First-principles data

When 0.25 ML O(hcp)-(2×2)/Ru(0001) + 15.9 Cl(ads) per nm² (1.01 nm^2 surface supercell) is calculated with rev-vdW-DF2//r2SCAN+rVV10 (remark: a rebuilt layer, which a real surface needn't reach; r2SCAN+rVV10 missed its lab check on level shifts), the ΔΦ relative to the unmodified surface is 0.93 eV.